DFT results

crystal, space group, case, method, remark, result
ReOF2, C2/m, "sheet, 2 layers", r2SCAN+rVV10, doubtful, electron work function 7.1 eV
LaRh2SbAs, P4/nmm, -, r2SCAN meta-GGA, -, E_f -1.0 eV/atom
InGa5AsSb5, P3m1, "neutral Sb antisite on the Ga site (SbGa) (site 5 of 5), 36-atom cell, from the pure elements", HSE06 hybrid DFT, doubtful: it includes the strain energy of another functional's geometry, E_f 2.1 eV
CdHg3ZnSe5, Imm2, "(100) surface, 8.5 Å film", r2SCAN meta-GGA, -, average nearest-neighbor distance 2.548 Å; film thickness measured between the outermost atomic centers 7.046 Å; minimum nearest-neighbour distance 2.404 Å